Computed values

Calculations on the flat-layered hexagonal phase of AlN, with out-of-plane buckling not allowed (in-plane cell vectors of the wurtzite phase's (0001) plane scaled by 0% biaxial strain) with LDA (remark: the same calculation in HSE06 missed its lab check) yield a calculated energy gap of 3.93 eV. With r²SCAN, we obtain for monoclinic (P21/c) ZrO2 with Mg on 3.12% of the cation sites and compensating vacancies on 1.56% of the O sites (stress-free, one quasi-random Zr31MgO63 cell) (remark: not checked against measurements) a calculated energy gap (counting any defect levels) of 4.03 eV. With LDA, we obtain for sphalerite-type GaN with Er occupying 16.7% of the cation sublattice (fully relaxed, single Ga₄₀Er₈N₄₈ SQS) (remark: the same calculation in HSE06 missed its lab check; 4f levels left out) a calculated energy gap (counting any defect levels) of 2.03 eV. Calculations on the 180° domain wall parallel to (21-30) in BeO (wurtzite, P6_3mc) (IDB*, kink density 1 per 2.5 cells, wall displacement via kink migration, ε_xx = ε_yy = -2% with z along the polar axis) with r2SCAN+rVV10 (remark: not checked against measurements; small changes of the gap are unreliable) yield a calculated energy gap (of a single domain, on the supercell's k-mesh) of 8.84 eV, a calculated energy gap (with the walls, on the supercell's k-mesh) of 8.85 eV, a valence band maximum relative to that of a single domain of -0.02 eV and a ΔE_CBM (vs. single domain) of 0.00 eV. With HSE06 on r2SCAN+rVV10 geometries, we obtain for w-ZnO:Be with Be at 25% of cation sites (fully relaxed, single Zn₃₆Be₁₂O₄₈ SQS) (remark: this method missed its lab check) a calculated energy gap (counting any defect levels) of 3.42 eV. With HSE06 on r2SCAN+rVV10 geometries, we obtain for wurtzite ZnO with Mg on 50% of the cation sites ((0001) film at -2% biaxial strain, one quasi-random Zn24Mg24O48 cell, uniform polarization reversal through the layered hexagonal structure) a calculated energy gap (at the transition state) of 4.19 eV. With HSE06 on r2SCAN+rVV10 geometries, we obtain for the 180° domain wall parallel to (31-40) in ZnSe (wurtzite, P6_3mc) (IDB*, kink density 1 per 3.5 cells, wall displacement via kink migration, ε_xx = ε_yy = +3% with z along the polar axis) (remark: not checked against measurements; small changes of the gap are unreliable) a calculated energy gap (of a single domain, on the supercell's k-mesh) of 2.14 eV, a calculated energy gap (with the walls, on the supercell's k-mesh) of 2.13 eV, a valence band maximum relative to that of a single domain of 0.03 eV and a ΔE_CBM (vs. single domain) of 0.01 eV. With r²SCAN, we obtain for Ge-doped layered hexagonal Zn₀.₆₇Mg₀.₃₃O with charge-compensating cation vacancies (Ge on 2.08%, vacancies on 2.08% of cation sites), layers held flat (fully relaxed, single Zn₃₀Mg₁₆GeO₄₈ SQS) (remark: the same calculation in HSE06 missed its lab check) a calculated energy gap (counting any defect levels) of 1.83 eV.